formula & symmetry & system & theory & remark & magnetic moment [μB per atom] \\
\hline
La2RuVO6 & P4/mmm & at 7.5 GPa & DFT-LDA & doubtful & 0.1 \\